Simulation summary

| formula | symmetry | system | functional | remark | result |
|---|---|---|---|---|---|
| NiTi₂(100) slab | #139 | 13.4 Å film | DFT (LDA) | - | work function 3.56 eV |
| wadsleyite-type zinc orthosilicate | - | point defect Ga_Zn (site 2 of 3), 1 in 8 | DFT-HSE06 | doubtful: it includes the strain energy of another functional's geometry | substitution energy 1.88 eV |
| Ga₃Au₄La₂Sb | #115 | point defect Sn_Sb, 1 in 4 | HSE12 | - | density of states within about 0.4 eV of the Fermi level 0.379 states/eV per atom |
| Al₄NP₃(112̄0) slab | #160 | 7.4 Å film | DFT-HSE06 | - | ionization energy 6.16 eV |
| ordered Sn₀.₁₂₅Ge₀.₇₅Si₀.₁₂₅ | #38 | point defect Si_Ge× (site 2 of 4), 32-atom cell, from the pure elements | DFT-r2SCAN | - | formation energy 0.06 eV |
| In₂AgMg₉ | #123 | point defect V_Ag×, 48-atom cell, from the pure elements | DFT-HSE06 | doubtful: it includes the strain energy of another functional's geometry | formation energy 1.13 eV |
| NbWS2Te2 | - | Se substituting for S (next to 2 Nb and 1 W) in a sheet, 1 in 12 | BEEF-vdW | doubtful: the cells may differ in a second way, such as a distortion that only some of them made, so their differences needn't come from the stated change | work function 5.16 eV |
| Sc2Rh5CuB2 | P4/mbm | C substituting for B, 1 in 8 | r2SCAN+D3(BJ)-ATM | - | density of states within about 0.4 eV of the Fermi level 0.458 states/eV per atom |
| LiLaC2O6 | C2/c | Cl substituting for O (site 3 of 3), 1 in 24 | DFT-r2SCAN | - | theoretical widest gap near the Fermi level 2.314 eV; theoretical gap between filled and empty levels 2.314 eV |
| CrAgCuCs₂Te₄ | #8 | - | r2SCAN+rVV10 | - | volume 30.8 Å³/atom |
| Rb4CdZnSn2 | C2/m | Ag substituting for Zn, 1 in 4 | DFT-r2SCAN | doubtful: the moment doesn't fit the electron count, so bands are partly filled on this k-mesh | net spin moment of the cell 0.750 μB; largest spin moment on one atom 0.128 μB |
| ordered Ba₀.₅Sr₀.₅Cl₂ | #166 | point defect I_Cl (10-fold site), 1 in 16 | MACE-MPA-0 (machine-learned potential) | - | substitution energy 1.43 eV |
| MnCoO4 | Imma | (110) surface, 4.0 Å film | HISS | - | net magnetic moment 0.50 μB/atom |
| Hg₂Yb | - | (112̄0)-cut slab, about 10 Å thick, with Au for the outermost Hg | TASK | 4f levels left out | theoretical band gap 0.00 eV |
| ordered In₀.₆Ga₀.₄Te(110) slab | #139 | 12.1 Å film | DFT-PBEsol | - | surface energy 0.23 J/m2 |
| Ta3WSe8 | - | sheet | r2SCAN+SOC | - | work function 5.42 eV |
| La2NiS | Cmcm | - | DFT-PBEsol | - | lowest optical phonon at the zone centre (negative if imaginary) 44.30 cm⁻¹ |
| Ga₄HgAs₄S(112̄0) slab | #160 | 8.0 Å film | DFT-HSE06 | - | theoretical smallest direct gap 1.999 eV |
| InCuPd₂ | #139 | point defect Cu_In×, 32-atom cell | HLE17 | doubtful: the k-mesh, or the interpolation on it, may be too coarse | density of states within about 0.4 eV of the Fermi level 0.248 states/eV per atom |
| MoCr₃Nb₂ | #166 | - | OFR2 | - | density of states within about 0.4 eV of the Fermi level 1.107 states/eV per atom; energy of mixing from NbCr2 and NbMo2 in the Fd-3m structure 27.43 meV/atom |
| HfTi3C2 | P63/mmc | neutral C interstitial, 48-atom cell, from the pure elements | PET-OMat-S (machine-learned potential) | doubtful: the cells may differ in a second way, such as a distortion that only some of them made, so their differences needn't come from the stated change | formation energy -2.20 eV |
| MnRh5In4 | P4/mmm | (101) surface, 12.4 Å film | DFT-HSE06 | - | theoretical band gap 0.00 eV |
| InBi (indium monobismuthide) | #129 | (101) slab, 3.5 Å film | DFT-HSE06 | doubtful | density of states within about 0.2 eV of the Fermi level 0.271 states/eV per atom |
| ScTaO₄ (scandium orthotantalate) | #10 | two-dimensional structure, 2 layers | DFT-PBEsol | - | theoretical smallest direct gap 3.572 eV |